Calculated properties

monoclinic indium gallium zinc oxide [P2/m], nitrogen-aluminum pair (N_O–Al_Ga), Ga and Zn ordered in rows, charge +2, spin 1/2, on the O site with 2 Ga and 2 Zn at a mean 1.99 Å, about Cs symmetry, nucleus: In with 6 O at 2.13 to 2.23 Å, 3.02 Å from the atom with the most spin; PBEsol on HSE06 geometries; ¹¹⁵In nuclear quadrupole coupling constant: 145 MHz; N↑ − N↓ in the atom's Voronoi cell: 0.000 electrons
bixbyite diindium trioxide [Ia-3], nitrogen-nitrogen pair (N_O–N_O), charge +1, spin 1/2, about C2 symmetry, nucleus: In with 4 O at 2.12 to 2.16 Å and 2 N at 2.22 Å, 2.22 Å from the atom with the most spin; HSE06; ¹¹⁵In nuclear quadrupole coupling constant: -86.5 MHz; asymmetry of the EFG tensor: 0.24; N↑ − N↓ in the atom's Voronoi cell: 0.016 electrons; atomic s spin population ρs (PAW sphere): -0.017 electrons; Nd↑ − Nd↓ in the atom's PAW sphere: 0.025 electrons